Calculated properties

[LAK + Boltzmann transport with a constant relaxation time] LuTe3 (Cmcm), r2SCAN structure, axes a < c < b (remark: the same calculation in r2SCAN missed its lab check on Hall coefficients for a constant mean free path; without dispersion, so weakly bound layers or chains may lie too far apart; so anisotropic that a polycrystal's value can lie far from the mean; numerically unsure, as it hardly conducts in one direction): initial slope dρ_H/dB of the ordinary Hall resistivity for B ∥ a at 295 K (negative if electron-like) = -4.59 ×10⁻¹⁰ m³/C, low-field Hall coefficient R0 for H ∥ b at T = 295 K = 0.688 ×10⁻¹⁰ m³/C, low-field ordinary Hall coefficient RH at 295 K for B ∥ c = -8.64 ×10⁻¹⁰ m³/C, ordinary RH at 295 K (low-field limit, directional average, negative if electron-like) = -4.18 ×10⁻¹⁰ m³/C
[PBEsol + Boltzmann transport with a constant relaxation time] Ca2Ge3Li (Pnnm, no. 58), r2SCAN-optimized geometry with lattice parameters c < a < b (remark: the same calculation in r2SCAN missed its lab check on Hall coefficients for a constant mean free path; so anisotropic that a polycrystal's value can lie far from the mean; numerically unsure, as it hardly conducts in one direction): initial slope dρ_H/dB of the ordinary Hall resistivity for B ∥ a at 295 K (negative if electron-like) = 4.65 ×10⁻¹⁰ m³/C, low-field Hall coefficient R0 for H ∥ b at T = 295 K = 13.2 ×10⁻¹⁰ m³/C, low-field ordinary Hall coefficient RH at 295 K for B ∥ c = 8.85 ×10⁻¹⁰ m³/C, ordinary RH at 295 K (low-field limit, directional average, negative if electron-like) = 8.88 ×10⁻¹⁰ m³/C
[r²SCAN + SOC + Boltzmann transport with a constant relaxation time] MnP-type WP (Pnma), r2SCAN structure, axes b < a < c (remark: the same calculation in r2SCAN missed its lab check on Hall coefficients for a constant mean free path; so anisotropic that a polycrystal's value can lie far from the mean): initial slope dρ_H/dB of the ordinary Hall resistivity for B ∥ a at 295 K (negative if electron-like) = -1.45 ×10⁻¹⁰ m³/C, low-field Hall coefficient R0 for H ∥ b at T = 295 K = -5.19 ×10⁻¹⁰ m³/C, low-field ordinary Hall coefficient RH at 295 K for B ∥ c = 2.87 ×10⁻¹⁰ m³/C, ordinary RH at 295 K (low-field limit, directional average, negative if electron-like) = -1.25 ×10⁻¹⁰ m³/C
[LAK + Boltzmann transport with a constant mean free path] La2RhIn8 (P4/mmm), r2SCAN structure (remark: the same calculation in r2SCAN missed its lab check; so anisotropic that a polycrystal's value can lie far from the mean): initial slope dρ_H/dB of the ordinary Hall resistivity for B ∥ a at 295 K (negative if electron-like) = -4.21 ×10⁻¹⁰ m³/C, low-field ordinary Hall coefficient RH at 295 K for B ∥ c = -4.08 ×10⁻¹⁰ m³/C, ordinary RH at 295 K (low-field limit, directional average, negative if electron-like) = -4.17 ×10⁻¹⁰ m³/C
[r²SCAN + SOC + Boltzmann transport with a constant mean free path] Lu5Sn3 (P63/mcm, no. 193), geometry optimized at the r²SCAN level (remark: the same calculation in r2SCAN missed its lab check; may not be converged): initial slope dρ_H/dB of the ordinary Hall resistivity for B ∥ a at 295 K (negative if electron-like) = -10.3 ×10⁻¹⁰ m³/C, low-field ordinary Hall coefficient RH at 295 K for B ∥ c = -11.0 ×10⁻¹⁰ m³/C, ordinary RH at 295 K (low-field limit, directional average, negative if electron-like) = -10.5 ×10⁻¹⁰ m³/C
[LAK + Boltzmann transport with a constant mean free path] CrB-type SiSr (Cmcm, no. 63), r2SCAN-optimized geometry with lattice parameters c < a < b (remark: the same calculation in r2SCAN missed its lab check; the mean Hall coefficient's sign depends on the scattering that is assumed; so anisotropic that a polycrystal's value can lie far from the mean): initial slope dρ_H/dB of the ordinary Hall resistivity for B ∥ a at 295 K (negative if electron-like) = -26.4 ×10⁻¹⁰ m³/C, low-field Hall coefficient R0 for H ∥ b at T = 295 K = 24.0 ×10⁻¹⁰ m³/C, low-field ordinary Hall coefficient RH at 295 K for B ∥ c = -7.40 ×10⁻¹⁰ m³/C, ordinary RH at 295 K (low-field limit, directional average, negative if electron-like) = -3.24 ×10⁻¹⁰ m³/C
[HSE06 + Boltzmann transport with a constant mean free path] B4Cl5La4 (C2/m, no. 12), r2SCAN-relaxed structure, b < c < a (remark: the same calculation in r2SCAN missed its lab check; may not be converged; so anisotropic that a polycrystal's value can lie far from the mean; numerically unsure, as it hardly conducts in one direction): ordinary RH at 295 K (low-field limit, directional average, negative if electron-like) = 143 ×10⁻¹⁰ m³/C
[r²SCAN + SOC + Boltzmann transport with a constant mean free path] L12 Ir3Zr (Pm-3m, no. 221), geometry optimized at the r²SCAN level (remark: the same calculation in r2SCAN missed its lab check): ordinary low-field Hall coefficient RH at 295 K (negative for electrons) = 1.65 ×10⁻¹⁰ m³/C
[HSE06 + Boltzmann transport with a constant relaxation time] Cu2LiP2 (I4/mmm, no. 139), geometry optimized at the r²SCAN level (remark: the same calculation in r2SCAN missed its lab check on Hall coefficients for a constant mean free path): initial slope dρ_H/dB of the ordinary Hall resistivity for B ∥ a at 295 K (negative if electron-like) = 2.58 ×10⁻¹⁰ m³/C, low-field ordinary Hall coefficient RH at 295 K for B ∥ c = 1.46 ×10⁻¹⁰ m³/C, ordinary RH at 295 K (low-field limit, directional average, negative if electron-like) = 2.21 ×10⁻¹⁰ m³/C
[PBEsol + Boltzmann transport with a constant relaxation time] Bi2Pd3S2 (C2/m, no. 12), r2SCAN-optimized geometry, lattice parameters a > b > c (remark: the same calculation in r2SCAN missed its lab check on Hall coefficients for a constant mean free path; so anisotropic that a polycrystal's value can lie far from the mean): ordinary RH at 295 K (low-field limit, directional average, negative if electron-like) = 4.32 ×10⁻¹⁰ m³/C
[r²SCAN + Boltzmann transport with a constant mean free path] GeRuSc (P-62m, no. 189), geometry optimized at the r²SCAN level (remark: this method missed its lab check; the mean Hall coefficient's sign depends on the scattering that is assumed; the bands' parts of the mean Hall coefficient nearly cancel, so unequal scattering could change even its sign; so anisotropic that a polycrystal's value can lie far from the mean; numerically unsure, as it hardly conducts in one direction): initial slope dρ_H/dB of the ordinary Hall resistivity for B ∥ a at 295 K (negative if electron-like) = -6.84 ×10⁻¹⁰ m³/C, low-field ordinary Hall coefficient RH at 295 K for B ∥ c = 3.21 ×10⁻¹⁰ m³/C, ordinary RH at 295 K (low-field limit, directional average, negative if electron-like) = -3.49 ×10⁻¹⁰ m³/C
[LAK + Boltzmann transport with a constant mean free path] Ga3Ta5 (I4/mcm, no. 140), geometry optimized at the r²SCAN level (remark: the same calculation in r2SCAN missed its lab check; so anisotropic that a polycrystal's value can lie far from the mean): initial slope dρ_H/dB of the ordinary Hall resistivity for B ∥ a at 295 K (negative if electron-like) = 7.61 ×10⁻¹⁰ m³/C, low-field ordinary Hall coefficient RH at 295 K for B ∥ c = 1.55 ×10⁻¹⁰ m³/C, ordinary RH at 295 K (low-field limit, directional average, negative if electron-like) = 5.59 ×10⁻¹⁰ m³/C
[LAK + Boltzmann transport with a constant relaxation time] AuBiCa (P63mc, no. 186), geometry optimized at the r²SCAN level (remark: the same calculation in r2SCAN missed its lab check on Hall coefficients for a constant mean free path; without dispersion, so weakly bound layers or chains may lie too far apart; its Fermi surface is small, so slight doping could change this greatly; the mean Hall coefficient's sign depends on the scattering that is assumed; so anisotropic that a polycrystal's value can lie far from the mean): initial slope dρ_H/dB of the ordinary Hall resistivity for B ∥ a at 295 K (negative if electron-like) = 30.8 ×10⁻¹⁰ m³/C, low-field ordinary Hall coefficient RH at 295 K for B ∥ c = -177 ×10⁻¹⁰ m³/C, ordinary RH at 295 K (low-field limit, directional average, negative if electron-like) = -38.5 ×10⁻¹⁰ m³/C
[HSE06 + Boltzmann transport with a constant mean free path] Mg (Im-3m), r2SCAN structure (remark: the same calculation in r2SCAN missed its lab check; the lattice has imaginary phonons at 295 K in one or more functionals): ordinary low-field Hall coefficient RH at 295 K (negative for electrons) = -0.608 ×10⁻¹⁰ m³/C
[PBEsol + Boltzmann transport with a constant mean free path] B4OsY (Pbam, no. 55), r2SCAN-optimized geometry with lattice parameters c < a < b (remark: the same calculation in r2SCAN missed its lab check): initial slope dρ_H/dB of the ordinary Hall resistivity for B ∥ a at 295 K (negative if electron-like) = -7.58 ×10⁻¹⁰ m³/C, low-field Hall coefficient R0 for H ∥ b at T = 295 K = -8.63 ×10⁻¹⁰ m³/C, low-field ordinary Hall coefficient RH at 295 K for B ∥ c = -8.52 ×10⁻¹⁰ m³/C, ordinary RH at 295 K (low-field limit, directional average, negative if electron-like) = -8.24 ×10⁻¹⁰ m³/C
[r²SCAN + Boltzmann transport with a constant mean free path] AuLi2Sn (F-43m, no. 216), geometry optimized at the r²SCAN level (remark: this method missed its lab check): ordinary low-field Hall coefficient RH at 295 K (negative for electrons) = 2.29 ×10⁻¹⁰ m³/C